Calculated properties

crystal  space group  system  functional  remark  result
Sc₂SnV₃  P6₃/mmc, hexagonal  -  DFT (PBE)  -  mean atomic volume 18 Å³/atom
HfMoN₄Nb₂  P2/m, monoclinic  +3% (001) biaxial strain  DFT (PBEsol)  -  longest Nb–X distance (X = first-shell neighbor) 2.252 Å; strain perpendicular to the (001) plane -1.416 %
ordered MgGe₀.₅Si₀.₅O₃  R3, rhombohedral  -2.4% (0001) biaxial strain  DFT-LDA  -  calculated minimum vertical band gap 5.157 eV
ordered Sn₁.₅Ge₁.₅N₄  R3, rhombohedral  -  GLLB-SC  doubtful  direction-averaged hole mass mh (harmonic mean) 1.882 m0
ordered Ge₁.₅Si₁.₅N₄  P6̄, hexagonal  -1.5% (0001) biaxial strain  HSE06@PBE  -  calculated minimum vertical band gap 4.774 eV
vacancy-ordered double perovskite Br₆Rb₂Sn  Fm3̄m, cubic  -  LAK  -  mean atomic volume 34 Å³/atom
S₄SnTi  -  atomically thin sheet, biaxial strain ε∥ = -2%  DFT (PBE)  -  avg. NN distance rNN 2.470 Å; thickness between the outermost atoms 2.962 Å; shortest Sn–X distance (X in the first shell) 2.532 Å; longest Sn–X distance (X = first-shell neighbor) 2.601 Å
NbMo  Pm-3m  -  DFT (PBE)  -  near-Fermi-level density of states (DOS, window half-width ≈ 0.2 eV) 0.582 states/eV per atom; average Fermi velocity 8.497 10⁵ m/s; Hill shear modulus 81.12 GPa; E_VRH 216.1 GPa; E − E(P2/m) -59.35 meV per atom; νH 0.332
ordered Sn₀.₅Si₀.₅C  P3m1, trigonal  P3m1 configuration, 12% heteroatomic pairs  r2SCAN meta-GGA  doubtful: it includes the strain energy of another functional's geometry  formation energy from the elements 0.4 eV per atom
SSe₃SnZr  P3m1, trigonal  +2.4% biaxial (0001) strain at constant perpendicular cell length  r²SCAN+rVV10  -  electron effective mass m* 0.45 m0
ClO₈Pb₂Se₂V  P2₁, monoclinic  P = 6 GPa  HSE06 hybrid DFT  -  calculated minimum vertical band gap 2.098 eV
PtSTe  P3m1, trigonal  -  rev-vdW-DF2  -  calculated band gap 0.0 eV
BiPbGeTaO6  F-43m  -  DFT (PBE)  -  D_calc 8.151 g/cm³; avg. NN distance rNN 2.224 Å; lattice parameter a 8.545 Å; mean bond length between the Bi site and its 6 nearest neighbours 2.286 Å
B₄Fe  Pnnm, orthorhombic  -  r2SCAN meta-GGA  -  formation energy from the elements -0.1 eV per atom
RuWO5  Amm2  +1.5% biaxial strain in the (100) plane, other dimensions held  DFT-LDA  -  density of states at the Fermi level 0.234 states/eV per atom
Al₂AsGaSb₂  Imm2, orthorhombic  -  mBJ  -  electron effective mass m* 0.20 m0